First-principles data

Q: What does rev-vdW-DF2 give for Co3SSe2 [P4/nmm] (same cell size and shape as Fe3SSe2)?
A: The max. atomic spin moment ms is 0.286 μ_B.

Q: What does HSE06 give for a sheet of CdNi2Cl6?
A: The max. atomic spin moment ms is 1.630 μ_B.

Q: What does PBE+U give for Ni2YGdP8 [I4/mmm]?
A: The max. atomic spin moment ms is 7.000 μ_B.

Task: estimate the r²SCAN result for Cr3VNaO8 [Cm].
Answer: max. atomic spin moment ms 2.760 μ_B

Q: What does SCAN give for B2 PdMn [Pm-3m] ((001) plane strained biaxially by +0.5%) (remark: doubtful: the cells may differ in a second way, such as a distortion that only some of them made, so their differences needn't come from the stated change)?
A: The max. atomic spin moment ms is 4.103 μ_B.
Experiment gives unstrained PdMn (CuAuI type, P4/mmm) an ordered moment of 4.4 μB (for Mn, 298 K, neutron diffraction).

Q: What does PBE+U give for Ni2BiLi3O6 [C2/m]?
A: The max. atomic spin moment ms is 1.770 μ_B.

Q: What does r²SCAN give for TiFe3Cs2F12 [C2/m]?
A: The max. atomic spin moment ms is 3.770 μ_B.

Q: What does r²SCAN give for Fe4Li3SbO8 [C2/m]?
A: The max. atomic spin moment ms is 3.620 μ_B.